Formula	System	Method	Remark	Highest stable charge [e]	Lowest stable charge [e]
α-quartz silicon(IV) oxide	point defect Pd(i)	hybrid DFT (HSE06)	a lower state may be missing; this method missed its lab check	2	-2